Calculated properties

At the RPBE//rev-vdW-DF2 level, the reaction HCHO* → HCO* + H* on Al/Ir-terminated IrAl(110) (remark: not checked against measurements) shows a reaction energy at infinite separation of the adsorbed species of -0.69 eV.